Computed values

According to r2SCAN+D3(BJ), NbMo2S3Se3 in P3m1 (+1.5% biaxial strain in the (0001) plane) has a lattice constant a of 3.342 Å, a lattice constant c of 18.49 Å, a density of 5.737 g/cm³, a mean distance to the nearest neighbour of 2.478 Å, a shortest distance from Nb to its first shell of neighbours of 2.457 Å and a longest distance from Nb to its first shell of neighbours of 2.585 Å. According to r2SCAN, MgCd$_{2}$ZnO$_{4}$ in Pmmm, No. 47 has a formation energy of -1.64 eV/atom. According to revPBE, MgCd3Te4 in P3m1 has a shear modulus (Hill average) of 10.48 GPa, a Young's modulus (Hill average) of 28.06 GPa, an elastic constant C11 of 45.85 GPa, an elastic constant C12 of 24.94 GPa and an elastic constant C13 of 17.66 GPa. At the PET-OMat-S (machine-learned potential) level, Sb$_{2}$PCl in P3m1, No. 156 (P = 1.5 GPa) shows a volume of 25.6 Å³/atom. According to PBEsol, InAl$_{3}$NAs$_{3}$ in Cm, No. 8 (+3% biaxial strain in (001), no Poisson relaxation) has an energy relative to the unstrained cell of 19.85 meV/atom and a mean in-plane stress, positive in tension of 4.990 GPa. At the PBEsol level, cubic perovskite barium zirconate shows a calculated band gap of 3.04 eV. Experiment gives it a band gap of 5.33 eV (cubic perovskite). At the MACE-MPA-0 (machine-learned potential) level, TiPtSi$_{2}$ in P4/mmm, No. 123 (remark: doubtful: the cell is unstable against strain in DFT) shows a shear modulus (Hill average) of 39.87 GPa, a Young's modulus (Hill average) of 112.2 GPa, an elastic constant C11 of 227.9 GPa, an elastic constant C12 of 195.0 GPa, an elastic constant C13 of 175.2 GPa and an elastic constant C33 of 273.4 GPa. At the PBE level, a sheet of VNbS4 shows a density of states within about 0.2 eV of the Fermi level of 0.428 states/eV per atom, a spin polarisation near the Fermi level of -28.66 % and a largest spin moment on one atom of 1.015 μB. At the PBEsol level, Li$_{2}$MnF$_{4}$ in Cmmm, No. 65 ((001)-plane biaxial strain: +2%) shows a longest distance from Li to its first shell of neighbours of 1.958 Å and a strain normal to the (001) plane of -1.682 %. According to PBEsol, SrPbSn$_{2}$O$_{6}$ in I$\bar{4}$2m, No. 121 has an electron effective mass of 0.43 m_e. According to LDA, YGaN2 in R-3m has a calculated band gap of 1.40 eV. According to LDA, Sc$_{3}$AlSi in Pm$\bar{3}$m, No. 221 has a bulk modulus of 68 GPa. At the PBE+D3(BJ) level, Mo$_{4}$Se$_{4}$TeS$_{3}$ in Cm, No. 8 (+3% strain applied along the [100] axis) shows an electron effective mass of 0.60 m_e. At the PBE+U level, Fe$_{4}$Mn$_{3}$SnO$_{12}$ in C2/m, No. 12 shows a magnetic moment of 0.16 μB/atom. According to PBE+U, Pb2HfTiO6 in P4/mmm (remark: doubtful) has an electron effective mass of 0.90 m_e. According to PBEsol, SnGeSi$_{2}$O$_{8}$ in Imm2, No. 44 (+1.5% strain applied along the [010] axis) has a hole mass (harmonic mean over directions) of 1.371 m_e, an energy relative to the unstrained cell of 2.476 meV/atom and a uniaxial stress, positive in tension of 5.895 GPa. At the PBEsol level, LiCuGa$_{2}$S$_{4}$ in Fmm2, No. 42 shows a density of 3.741 g/cm³ and a mean distance to the nearest neighbour of 2.288 Å. According to optB86b-vdW, Co2Ni2GeSi3 in Pm (-1% biaxial strain in the (001) plane) has a volume of 12.1 Å³/atom. At the SevenNet-l3i5 (machine-learned potential) level, theta-alumina ((001)-plane biaxial strain: -3%) shows an energy relative to the unstrained cell of 20.06 meV/atom and a mean in-plane stress, positive in tension of -10.77 GPa. At the LDA+U level, a sheet of NiClI (+2.4% biaxial strain in its plane) (remark: doubtful) shows a magnetic moment of 0.67 μB/atom. At the PBEsol level, a two-dimensional (2D) nanosheet of CdH$_{2}$O$_{2}$ shows an electron affinity of 2.09 eV. According to PBE, Y$_{3}$ScO$_{6}$ in R3, No. 146 has a volume of 13.9 Å³/atom. According to MACE-MPA-0 (machine-learned potential), Mn$_{3}$AlC in Pm$\bar{3}$m, No. 221 (-1.6% strain applied along the [110] axis) has a volume of 11.2 Å³/atom. At the PBEsol level, Pd$_{2}$NiPtGe$_{4}$ in Pm, No. 6 shows a lattice constant a of 5.609 Å, a lattice constant b of 3.585 Å, a lattice constant c of 6.075 Å, a density of 10.29 g/cm³, a mean distance to the nearest neighbour of 2.437 Å and a β of the conventional cell of 90.06 °.